First-principles data

Calculations on hexagonal Cs2 Na1 P1 (P6<sub>3</sub>/mmc) with PBEsol yield a Debye temperature Θ<sub>D</sub> from the average sound velocity of 125.7 K.
With PBEsol, we obtain for orthorhombic Pd3 Pt3 Sc1 Y5 (Imm2) a Debye temperature Θ<sub>D</sub> from the average sound velocity of 238.1 K.
Calculations on rhombohedral As1 Bi1 Zr2 (R-3m) with r2SCAN yield a Debye temperature Θ<sub>D</sub> from the average sound velocity of 293.8 K.
Calculations on orthorhombic Al6 Cu5 Ru1 (Cmmm) with HSE06 yield a Debye temperature Θ<sub>D</sub> from the average sound velocity of 445.4 K.
Calculations on rhombohedral Ag1 Al2 Ba1 (R-3m) with HSE06 yield a Debye temperature Θ<sub>D</sub> from the average sound velocity of 257.0 K.
With PBEsol, we obtain for NaBSe2 (I-42d) a Debye temperature Θ<sub>D</sub> from the average sound velocity of 258.3 K.
With r2SCAN, we obtain for triclinic Al1 Se2 (P1) a Debye temperature Θ<sub>D</sub> from the average sound velocity of 227.2 K.
Calculations on monoclinic Cs4 S3 Se2 Te1 (Cc) (P1 ordering, 62% unlike pairs) with PET-MAD-S 1.6 (machine-learned potential) yield a Debye temperature Θ<sub>D</sub> from the average sound velocity of 126.5 K.
Calculations on PbTaNO2 (P4/mmm) (on the lattice of BaTaNO2) with PBEsol yield a Debye temperature Θ<sub>D</sub> from the average sound velocity of 434.6 K.
Calculations on tetragonal Pd5 Te1 V1 (P4/mmm) with MACE-MPA-0 (machine-learned potential) yield a Debye temperature Θ<sub>D</sub> from the average sound velocity of 270.2 K.
Calculations on monoclinic Ga5 Te6 (C2/m) with PBEsol yield a Debye temperature Θ<sub>D</sub> from the average sound velocity of 226.9 K.
With r2SCAN, we obtain for monoclinic Al3 Co1 Cu2 Li1 Nb1 Sc1 (Pm) a Debye temperature Θ<sub>D</sub> from the average sound velocity of 408.1 K.
With PBEsol, we obtain for Sc3CP (Cmcm) a Debye temperature Θ<sub>D</sub> from the average sound velocity of 576.9 K.
Calculations on hexagonal Ge1 Ni1 Ti1 (P-6m2) with HSE06 yield a Debye temperature Θ<sub>D</sub> from the average sound velocity of 472.0 K.
With SevenNet-0 (machine-learned potential), we obtain for hexagonal Ba1 Ga2 Ir1 (P6<sub>3</sub>/mmc) a Debye temperature Θ<sub>D</sub> from the average sound velocity of 141.1 K.
Calculations on tetragonal Ni1 Ru2 W1 (P4/mmm) with PBEsol yield a Debye temperature Θ<sub>D</sub> from the average sound velocity of 482.8 K.